First-principles data

Within HSE06 hybrid DFT, orthorhombic TiSb2P2 (space group Amm2, #38) (remark: doubtful: the cell and its end members may not have kept one structure) is found to have an energy of mixing ΔE_mix (reference states: TiP4 and TiSb4, both in space group Cmmm) of 18.07 meV per atom.